DFT results

r²SCAN run on Hf2VN3 [C2/m] finished: largest site-resolved magnetic moment = 1.82 μ_B, Js = 0.35 T, abs((N_↑ − N_↓)/(N_↑ + N_↓)) at EF = 95 %, energetic preference for ferromagnetism over the lowest-lying alternative ordering = 53 meV per magnetic atom
r2SCAN+rVV10 run on h-gallium(II) telluride finished: formation enthalpy = -0.4 eV per atom; vs experimental value: GaTe (C2/m): formation enthalpy -78.8 kJ/mol, or -0.40835 eV/atom (298 K, calorimetry)
r2SCAN+rVV10 run on RbNiO2 [Cmcm] finished: mean atomic volume = 19 Å³/atom
r²SCAN run on Hf2Fe [Fd-3m] finished: formation enthalpy = 0.0 eV per atom
PBEsol+U+V run on FrFe2F7 [P4/mmm], element: Fe finished: average linear-response Hubbard U = 5.84 eV, mean linear-response V (metal–ligand) = 1.45 eV, PBEsol+U+V d-orbital weight at the VBM = 15 %
GGA-PBE run on SrMgGe [P4/nmm] finished: total magnetic moment per atom = 0.0 μB per atom
HSE run on K2Pb2S3 [I213] finished: computed Eg = 2.2 eV
r²SCAN run on lead cobalt tungstate [C2/m] finished: largest site-resolved magnetic moment = 2.58 μ_B, Js = 0.00 T, energetic preference for ferromagnetism over the lowest-lying alternative ordering = -14 meV per magnetic atom